Task: estimate the r2SCAN molecular dynamics result for the recoil ejection of Si2HCl3 from the surface of pristine Si(100) in the p(2×2) buckled-dimer reconstruction after an uptake of 6.8 HCl nm⁻² (individual trajectory after a 23.22 eV surface-normal kick toward the vacuum on Si₂HCl₃ as a whole, linked to the slab by 2 Si–Si bonds, its Si located 3.16 Å below the uppermost atom, 1.18 nm² cell at 0 K).
Answer: magnetic moment summed over the atomic spheres of the Si₂HCl₃ at 75.73 fs 0.00 μ_B, magnetic moment summed over the atomic spheres of the Si₂HCl₃ at 87.21 fs 0.00 μ_B and magnetic moment summed over the atomic spheres of the Si₂HCl₃ at 101.1 fs 0.00 μ_B